DFT results

* HfZrS4 (C2/m), sheet, 1 layer: vdW-DF-cx electron affinity 5.30 eV